Calculated properties

formula & space group & case & method & remark & result \\
\hline
cubic ZrC & Fm-3m & vacancy-mediated migration of Y, on the Zr sublattice, in a pair with one Zr vacancy & RPBE on r2SCAN geometries & not checked against measurements; a lower path may be missing; activation energies built on it missed their lab check & Em (3D) 4.77 eV; E_saddle,max (solute hops) − E_min (solute–vacancy pair) 3.49 eV \\
protonolysis channel of the gas-phase VCl4 + CH3CH(CH3)OH reaction leading to V(CH3CH(CH3)O)Cl3 + HCl & - & - & ωB97M-V//ωB97X-D3(BJ) & - & κ_Eck at 100 °C for the highest-lying TS 1.6; κ_Eck at 200 °C for the highest-lying TS 1.3; κ_Eck at 300 °C for the highest-lying TS 1.2; κ_Eck at 400 °C for the highest-lying TS 1.2 \\
Nb_3 cluster on the clean α-Al2O3(0001) surface & - & minimum-energy piled-up or vertical arrangement & r2SCAN+rVV10 & the heaped form may be barely stable, or a saddle & minimum intra-cluster Nb-Nb bond length 2.26 Å; shortest interatomic distance to O in the surface 2.17 Å; Σq_Bader over the cluster atoms 1.12 e; cluster-projected net spin moment, Hirshfeld scheme 3.3 μB; adhesion energy of the cluster to the support, without cluster relaxation energy (positive = attractive) 6.23 eV \\
rhombohedral LaAlO3 & - & Mo-on-Al substitution (Mo_{Al}) & r²SCAN & the spin is unsure & Mo site-projected magnetic moment inside the PAW augmentation sphere, defect charge +1 1.55 μB; Mo site-projected magnetic moment inside the PAW augmentation sphere, defect charge 0 2.29 μB; Mo site-projected magnetic moment inside the PAW augmentation sphere, defect charge -1 1.60 μB \\
second intermediate in the aqueous cleavage of the Si-O bond of SiF3-OHf(OH)3 (a cluster model of a silicate of Hf) by H3PO4 & - & 3 further explicit waters, etchant at 1 mol/L, associative path; at this point: adduct & B3LYP-D4/C-PCM & - & Si(central)–O(leaving) bond length 1.786 Å \\
amorphous Ga-Zn oxide (Ga:Zn = 5:1) & - & O atom (neighbours Ga at 1.87 Å (which has 4 O), Ga at 1.92 Å (4 O), Ga at 1.92 Å (4 O); 2.08 Å from the defect) at an O vacancy (charge +2; the missing O was bonded to 4 Ga; nearest metals Ga at 2.0 Å, Ga at 2.1 Å, Ga at 2.3 Å, Ga at 2.4 Å and Ga at 3.6 Å) & HSE06 ΔSCF on r2SCAN geometries & not checked against measurements; a learned potential made the glass; without the cell's charged background, about 0.2 eV higher per unit of positive charge & O 1s XPS binding energy shift vs. the mean over O atoms in the defect-free film 0.86 eV \\
Ge(001)-(2×1), bare except at the reaction site & - & reaction NH* → N* + H* (decomposition of an adsorbed fragment; the group's H moves to a surface Ge atom that is bonded to its site) bridging neighbouring atoms of two dimers in one row (Ge and Ge), in-plane supercell area 2.56 nm² & transition-state theory on r2SCAN+rVV10 & this method missed its lab check on barriers; the surface rearranged as it relaxed & log10 of k in 1/s for the activated step at a temperature of 300 °C -6.1; log10 of k in 1/s for the activated step at a temperature of 400 °C -3.2; log10 of k in 1/s for the activated step at a temperature of 500 °C -1.1 \\
MoP & P-6m2 & free-standing 1.13 nm thick (11-20) film, 7 atomic layers, with 5.6 N atoms/nm² adsorbed in an ordered layer on the top face, 300 K, current along [1-100] & r²SCAN & not checked against measurements; magnetic here, unlike the bulk, perhaps spuriously; functionals differ widely on its moments & ballistic electrical conductance per unit transverse length 3.86 G₀/nm; Sharvin conductance per unit area 0.264 ×10¹⁵ S/m²; Sharvin conductance per unit area relative to the bulk value 0.445; fraction of bulk conductivity at the same constant scattering time 0.170; percentage of ballistic conductance carried by majority-spin electrons 56 %; ballistic conductance ratio G/G_clean (same crystallographic direction) 0.887 \\
I2* → 2 I* on Si/Ti-terminated Ti5Si3(0001) & - & - & optB88-vdW//rev-vdW-DF2 & the same calculation in rev-vdW-DF2 missed its lab check; the program warned about an electronic state; no saddle was found on the path; a reactant or product has no intact minimum & peak energy of the proposed reaction pathway with respect to the gaseous reactant -2.56 eV \\
fluorinated bixbyite In2O3(111) slab with a bridging F surface density of 3.4 nm⁻² & - & etch step *InF + HF(g) → *InF-F + H (on 1 O) (HF splitting its H-F bond), at a site with one In that starts bonded to O at 2.15, O at 2.16, O at 2.20, O at 2.25, O at 2.27 and F at 2.28 Å, 1.78 nm² cell & HSE06-D3(BJ)//r2SCAN+rVV10 & not checked against measurements & initial-state adsorption energy Ead (negative for binding) -1.09 eV; energy change on forming the product from the separated reactants -1.09 eV \\
surface reaction Ru(acac)3(ads) → Ru(acac)2(ads) + acac(ads) on Ru(0001) at an initial O coverage of 5.0 nm⁻² & - & 1.59 nm² cell, acac: acetylacetonate & rev-vdW-DF2 & this method missed its lab check on clean surfaces' barriers; the barrier may be far too high, as the path may not begin at the reactant's lowest pose; DFT didn't follow the whole path; the clean surface's value is doubtful & transition-state energy relative to that on the clean surface, both referenced to the gas phase 1.30 eV \\
HfF4 (100) with one HfF4 unit added & - & reaction Hf* + CO(g) → Hf(CO)* at the added Hf atom (originally bonded to 6 F), 1.52 nm² slab cell & r2SCAN+rVV10 & not checked against measurements & ΔE_uptake of the ligand -0.56 eV \\